Calculated properties

compound	symmetry	lab value	theory	result
SrYGaTe$_4$	P-31m	-	r2SCAN	density 4.76 g/cm³; energy above competing phases 40 meV/atom; cohesive energy 3.85 eV/atom
SrV4N4	I4/m	-	r2SCAN	density 5.78 g/cm³; energy above competing phases 81 meV/atom; cohesive energy 5.59 eV/atom; states at Fermi level 0.62 per eV per atom
SrCo$_2$NbN$_3$	Cmcm	-	r2SCAN	density 5.77 g/cm³; energy above competing phases 214 meV/atom; cohesive energy 5.12 eV/atom; states at Fermi level 0.43 per eV per atom
zinc dichloride (ZnCl$_2$)	R-3m	ZnCl2 (phase not stated): density 2.9 g/cm³ (298 K), cohesive energy 2.67 eV per atom	r²SCAN+rVV10	density 3.60 g/cm³; cohesive energy 2.84 eV/atom
Mg3FeInN4	C2221	-	r2SCAN	density 4.30 g/cm³; energy above competing phases 185 meV/atom; cohesive energy 3.88 eV/atom
Bi$_2$NiHfO$_6$	Pc	-	r²SCAN+U+rVV10	density 9.43 g/cm³; energy above competing phases 39 meV/atom
CaB2TeO6	P21/c	-	r2SCAN	density 3.83 g/cm³; energy above competing phases 70 meV/atom; cohesive energy 5.69 eV/atom
caesium sulphide (Cs$_2$S)	P6$_3$/mmc	Cs2S (Pnma): density 4.19 g/cm³ (direct density measurement), cohesive energy 188.6 kcal/mol (experimental atomization energy per formula unit)	r²SCAN+rVV10	density 3.75 g/cm³; energy above competing phases 199 meV/atom; cohesive energy 2.62 eV/atom
ScAlP	Cmme	-	r²SCAN+rVV10	density 3.20 g/cm³; energy above competing phases 40 meV/atom; cohesive energy 4.93 eV/atom; states at Fermi level 0.21 per eV per atom
CoNiIr$_3$In$_2$	P-1	-	r2SCAN	density 13.84 g/cm³; energy above competing phases 35 meV/atom; cohesive energy 5.17 eV/atom; states at Fermi level 0.59 per eV per atom
antifluorite dimagnesium germanide	-	density 3.09 g/cm³ (cubic)	r2SCAN	density 3.12 g/cm³; energy above competing phases -101 meV/atom; cohesive energy 2.79 eV/atom
GaTiAsO$_6$	P2$_1$/c	-	r²SCAN+rVV10	density 5.47 g/cm³; energy above competing phases 5 meV/atom; cohesive energy 5.38 eV/atom